Task: estimate the DFT-LDA result for rhombohedral BiLaBa2O6 in R-3 (remark: doubtful: it includes the strain energy of another functional's geometry).
Answer: formation energy -2.76 eV atom⁻¹

Task: estimate the MS2 result for rhombohedral HfSi3CGe3 in R3m (remark: doubtful: it includes the strain energy of another functional's geometry).
Answer: formation energy 0.08 eV atom⁻¹

Q: What does HSE06 hybrid DFT give for tetragonal InNi2IrB in P4/mmm?
A: The formation energy is -0.28 eV atom⁻¹.

Task: estimate the GGA-PBEsol result for Y2NBi in P4/nmm.
Answer: formation energy -1.38 eV atom⁻¹

Q: What does GGA-PBEsol give for MgCd5S4TeSe in Cm?
A: The formation energy is -0.68 eV atom⁻¹.

Q: What does HSE06 hybrid DFT give for hexagonal GaZnCu6 in P-6m2 (remark: doubtful: it includes the strain energy of another functional's geometry)?
A: The formation energy is -0.10 eV atom⁻¹.

Task: estimate the r2SCAN+SOC result for orthorhombic Ga3BNAs3 in Pmm2.
Answer: formation energy -0.15 eV atom⁻¹

Q: What does MS1 give for K2MgZnAu2Se4 in C222?
A: The formation energy is -0.85 eV atom⁻¹.

Q: What does MS2 give for cubic Zr3MgN in Pm-3m (remark: doubtful: it includes the strain energy of another functional's geometry)?
A: The formation energy is -0.78 eV atom⁻¹.

Task: estimate the PET-OMAD-S (machine-learned potential) result for hexagonal PbPdLa in P63mc.
Answer: formation energy -0.77 eV atom⁻¹

Task: estimate the r2SCAN+D3(BJ)-ATM result for tetragonal Sn2InAu in P4mm.
Answer: formation energy 0.04 eV atom⁻¹

Q: What does optPBE-vdW give for tetragonal AlZr2Sc in I-4m2?
A: The formation energy is -0.27 eV atom⁻¹.

Q: What does PBEsol+D3 give for trigonal AlIn2P2Sb in P-3m1 (remark: doubtful: it includes the strain energy of another functional's geometry)?
A: The formation energy is -0.13 eV atom⁻¹.

Q: What does r2SCAN+D3(BJ) give for trigonal Pb2ZrS5Se in P3m1?
A: The formation energy is -0.72 eV atom⁻¹.

Q: What does HSE06 hybrid DFT give for TaNb2Bi3 in I41md?
A: The formation energy is 0.29 eV atom⁻¹.

Task: estimate the PET-OMat-S (machine-learned potential) result for rhombohedral HfGeS2 in R-3m.
Answer: formation energy -0.93 eV atom⁻¹

Q: What does r2SCAN meta-GGA give for tetragonal AlGaBaTe4 in P4/nbm?
A: The formation energy is -1.02 eV atom⁻¹.

Q: What does PBEsol+D3 give for In3AlSb3As in Pmm2?
A: The formation energy is -0.11 eV atom⁻¹.

Q: What does PET-OMat-S (machine-learned potential) give for rhombohedral CdLi2GeBr6 in R3?
A: The formation energy is -1.16 eV atom⁻¹.

Task: estimate the GGA-PBEsol result for AgCuFe2O4 in P-6m2.
Answer: formation energy -0.94 eV atom⁻¹

Task: estimate the r2SCAN meta-GGA result for rhombohedral SnZnCl6 in R-3.
Answer: formation energy -1.14 eV atom⁻¹

Task: estimate the r2SCAN+rVV10 result for rhombohedral OsFrF6 in R-3m.
Answer: formation energy -2.42 eV atom⁻¹

Task: estimate the HSE06 hybrid DFT result for MgHgZnSe3 in P3m1.
Answer: formation energy -0.84 eV atom⁻¹

Q: What does GGA-PBEsol give for monoclinic Mo2TiZrN2 in Pm?
A: The formation energy is -0.97 eV atom⁻¹.

Q: What does optB86b-vdW give for hexagonal VZrN2 in P-6?
A: The formation energy is -1.36 eV atom⁻¹.

Task: estimate the HSE06 hybrid DFT result for trigonal NaKPH in P3m1.
Answer: formation energy -0.36 eV atom⁻¹

Q: What does HSE06+D3(BJ) give for Ge3S2Se4 in P-3m1 (remark: doubtful: it includes the strain energy of another functional's geometry)?
A: The formation energy is -0.23 eV atom⁻¹.

Task: estimate the r2SCAN+D3(BJ) result for Sc3PdGa5 in P-62m.
Answer: formation energy -0.83 eV atom⁻¹

Task: estimate the SevenNet-0 (machine-learned potential) result for tetragonal GaCu2Mn in P4/mmm (remark: not the ground state).
Answer: formation energy -0.05 eV atom⁻¹

Task: estimate the HSE06 hybrid DFT result for orthorhombic Al6Ga2GdLa in Amm2.
Answer: formation energy -0.42 eV atom⁻¹

Q: What does rev-vdW-DF2 give for tetragonal RhPt2Zr2Y in I4mm (remark: doubtful: it includes the strain energy of another functional's geometry)?
A: The formation energy is -0.99 eV atom⁻¹.

Task: estimate the HSE06 hybrid DFT result for tetragonal CuNaS in P4/nmm.
Answer: formation energy -0.77 eV atom⁻¹